Compound  System  Theory  Remark  Si 2p binding-energy shift from the defect-free crystal in the initial-state approximation (average of 3 atoms 2.1 Å from the defect center) [eV]  Si 2p binding-energy shift from the defect-free crystal in the initial-state approximation (average of 3 atoms 3.1 Å from the defect center) [eV]  Initial-state Si 2p BE shift vs. pristine bulk (one atom, 3.2 Å from defect center) [eV]  Si 2p binding-energy shift from the defect-free crystal in the initial-state approximation (average of 3 atoms 3.6 Å from the defect center) [eV]  Initial-state Si 2p BE shift vs. pristine bulk (one atom, 4.0 Å from defect center) [eV]  Si 2p binding-energy shift from the defect-free crystal in the initial-state approximation (average of 3 atoms 4.8 Å from the defect center) [eV]
Si-I  B$_{\mathrm{Si}}$–Na$_{\mathrm{i}}$ center, net charge 0 e  DFT (r2SCAN)  such values missed their lab check; one k-point can split like atoms by about 0.3 eV; the frozen core may make Si's shifts 10 to 20% too large  0.09  0.24  -0.06  0.14  -0.06  -0.09